cubic Na₂S by DFT-PBE → calculated minimum direct band gap 2.443 eV